DFT results

| Compound | Space group | Functional | Shear modulus [GPa] | Elastic modulus (E) [GPa] | experimental value |
|---|---|---|---|---|---|
| Ag3Li6O44Ta15 | #148 | r2SCAN | 43 | 120 | - |
| Ag3F | P63/mcm | r²SCAN+D3 | 30 | 82 | - |
| cubic O4SnW | - | PBEsol | 16 | 38 | - |
| brannerite-type CeO6Ti2 | - | r2SCAN | 64 | 169 | - |
| As5Sn4Sr | #87 | r2SCAN | 24 | 63 | - |
| Sn | #63 | r²SCAN+rVV10 | 20 | 51 | Sn (I41/amd): shear modulus 20.8 GPa (polycrystal, rolled), Young's modulus 45 GPa (293 K) |
| Mg4Se3Te | #164 | r²SCAN+rVV10 | 37 | 93 | - |
| C2HfNb | #129 | PBEsol | 207 | 498 | - |
| B2KO6Ta | #205 | r2SCAN | 36 | 94 | - |
| N30Ti29 | #83 | r2SCAN | 198 | 484 | - |
| CsK2Sc9Te12 | #12 | r²SCAN+rVV10 | 26 | 65 | - |
| AlAs7In6 | #8 | r²SCAN+rVV10 | 30 | 79 | - |
| Cs2MgBr4 | Pnma | r²SCAN+rVV10 | 6 | 15 | - |
| CaScIr | P4/nmm | r2SCAN | 27 | 71 | - |
| BCMo2 | #63 | PBEsol | 201 | 504 | Young's modulus 460 GPa (orthorhombic) |
| I2Sc | #164 | r²SCAN+D4 | 9 | 23 | - |